DFT results

r²SCAN molecular dynamics run on hydroxylated monoclinic HfO2(001), with 7.6 bridging OH per nm², then modified (OH replaced by Br: 3.8 per nm²), recoil ejection of HfBr from the surface, kick along the outward normal to the group HfBr as a whole with ligands that it shared with its neighbours, which has 5 Hf-O and 1 Br-Hf bonds to the surface and whose Hf lies 2.60 Å below the highest atom, 1.06 nm² cell at 0 K (remark: not checked against measurements; may be off, as the trajectory didn't conserve energy well) finished: estimated outward kinetic energy of the ejected HfBrO(OH) after a recoil of 11.91 eV = 0.03 eV